Calculated properties

At the r2SCAN+rVV10 level, YbSnBr4 (P2/m, monoclinic) shows an in-plane conduction-band effective mass of 0.58 m_0, a DOS effective mass m_d* of the conduction band of 1.8 m_0, an effective density of states in the conduction band at 300 K of 6.1e+19 cm^-3, an energy separation between the two lowest conduction bands of 0.61 eV, a hole eff. mass of 45 m_0 and an effective mass of holes within the layers of 30 m_0. At the r2SCAN+U level, Ag2NiF8 (P2_1/c, monoclinic) shows an electron occupation of the 4d subshell per silver atom of 8.9, a centroid of the occupied Ag 4d PDOS (E_VBM = 0) of -3.17 eV, an electron occupation of the 3d subshell per nickel atom of 8.1, a centroid of the occupied Ni 3d PDOS (E_VBM = 0) of -1.77 eV, an electron occupation of the 2p subshell per fluorine atom of 5.6 and a centroid of the occupied F 2p PDOS (E_VBM = 0) of -2.64 eV. According to r2SCAN, Cr2RhIr (Cmmm, orthorhombic) has a Fermi-level density of states of 1.08 per eV per atom. According to r2SCAN, Zr3SnC (Cmcm, orthorhombic) has an unscreened Drude plasma energy of 3.75 eV, a lowest unscreened intraband plasma energy over electric-field directions of 2.52 eV, a lowest-energy plasmon of 17.14 eV, a solar absorptance of an opaque sample of 50 %, a luminous transmittance T_lum for a 10 nm thin film of 30 % and a width of the photon-energy range with hyperbolic dispersion of 0.00 eV. According to r2SCAN, Sc6PtBi2 (P-62m, hexagonal) has an electron occupation of the 3d subshell per scandium atom of 1.9, a centroid of the occupied Sc 3d PDOS (E_F = 0) of -1.74 eV, an electron occupation of the 5d subshell per platinum atom of 8.9, a centroid of the occupied Pt 5d PDOS (E_F = 0) of -3.96 eV, an electron occupation of the 6s subshell per bismuth atom of 1.7 and a centroid of the occupied Bi 6s PDOS (E_F = 0) of -11.70 eV. At the r2SCAN+rVV10 level, CsAlP2Se7 (C2, monoclinic) shows a principal component of the electric field gradient at the cesium site of 6.85 ×10²¹ V/m², a Cs quadrupolar asymmetry parameter η_Q of 0.62, an abs(C_Q) for Cs of 0.568 MHz, a highest NQR transition frequency for Cs of 0.117 MHz, a principal component of the electric field gradient at the aluminum site of -0.59 ×10²¹ V/m² and an Al quadrupolar asymmetry parameter η_Q of 0.26. At the r2SCAN+U level, Ba2MnB6O12 (R-3, rhombohedral) shows a magnetization of 0.24 T. According to r2SCAN+U+rVV10, K3CrBr6 (P2_1/c, monoclinic) has a minimum chromium–bromine bond distance d_min of 2.52 Å and a minimum potassium–bromine bond distance d_min of 3.13 Å.